Simulation summary

Crystal & Case & Method & Remark & Initial-state Ga 1s core-level shift (CLS) from the mean Ga binding energy in the defect-free film [eV] & Initial-state chemical shift of the Ga 1s XPS binding energy from the same atom's defect-free value [eV] \\
\hline
a-Ga2O3 & Ga atom (bonded to 5 O; 3.86 Å from the defect) at interstitial H (charge -1; as H on metal; nearest metals Ga at 1.6 Å, Ga at 2.0 Å, Ga at 2.7 Å, Ga at 2.9 Å and Ga at 2.9 Å) & r2SCAN & not checked against measurements; a learned potential made the glass; usually not the lowest form at this charge; without the cell's charged background, about 0.2 eV higher per unit of positive charge; with the core hole its sign may differ & -0.11 & -0.01 \\
amorphous In-Ga oxide (In:Ga = 1:5) & Ga atom (bonded to 5 O; 3.77 Å from the defect) at an O vacancy holding two H (charge +2; as one H on metal and a hydroxyl; the missing O was bonded to 1 In and 2 Ga; nearest metals Ga at 1.8 Å, Ga at 1.9 Å, In at 2.3 Å, Ga at 3.1 Å and Ga at 3.3 Å) & r2SCAN & not checked against measurements; a learned potential made the glass; without the cell's charged background, about 0.2 eV higher per unit of positive charge; with the core hole its sign may differ & 0.27 & 0.02 \\
a-Ga-Zn-O (cation ratio Ga:Zn = 2:1) & Ga atom (bonded to 4 O; 3.65 Å from the defect) at interstitial H (charge -1; as H on metal; nearest metals Ga at 1.5 Å, Zn at 2.4 Å, Ga at 2.5 Å, Ga at 2.9 Å and Ga at 3.3 Å) & r2SCAN & not checked against measurements; a learned potential made the glass; usually not the lowest form at this charge; without the cell's charged background, about 0.2 eV higher per unit of positive charge; with the core hole its sign may differ & -0.05 & 0.06 \\
In-Ga-Zn oxide (amorphous, 3:2:1 metal atomic ratio) & Ga atom (bonded to 5 O; 3.22 Å from the defect) at an O vacancy holding one H (charge -1; as H on metal; the missing O was bonded to 1 In, 1 Ga and 2 Zn; nearest metals Ga at 1.8 Å, Zn at 2.1 Å, In at 2.4 Å, Zn at 2.7 Å and Ga at 3.2 Å) & r2SCAN & not checked against measurements; a learned potential made the glass; it may ionize in a larger cell; metals trap two of the electrons, and in HSE06 such forms are almost never as stable as charge +1; without the cell's charged background, about 0.2 eV higher per unit of positive charge; with the core hole its sign may differ & 0.01 & 0.11 \\